DFT-PBEsol predicts that NbVN [P4/nmm] has a bulk modulus B0 of 284 GPa.
SevenNet-0 (machine-learned potential) predicts that Ag₂CdSiO₄ [I-42m] has a bulk modulus B0 of 94 GPa.
SevenNet-0 (machine-learned potential) predicts that La₃NOSe₂ [C2/m] has a bulk modulus B0 of 40 GPa.
DFT-PBEsol predicts that Al₃P₂Sb [Imm2] has a bulk modulus B0 of 73 GPa.
PET-OMAD-S (machine-learned potential) predicts that SnC3Si6 [Cm] has a bulk modulus B0 of 125 GPa.
hybrid DFT (HSE06) predicts that Mg₂LaAg [F-43m] has a bulk modulus B0 of 46 GPa.
DFT-PBEsol gives YScV2O8 [I-4] a bulk modulus B0 of 161 GPa.
PET-OMat-S (machine-learned potential) gives HgLaScCd [F-43m] a bulk modulus B0 of 53 GPa.
hybrid DFT (HSE06) predicts that YScCS [P-6m2] has a bulk modulus B0 of 122 GPa.
hybrid DFT (HSE06) predicts that Ta₂WCu [Fm-3m] has a bulk modulus B0 of 220 GPa.
DFT-PBEsol predicts that EuLaPd₂Sb₂ [P-3m1] has a bulk modulus B0 of 75 GPa.
DFT-PBEsol predicts that VNi5 [P4/mmm] has a bulk modulus B0 of 228 GPa.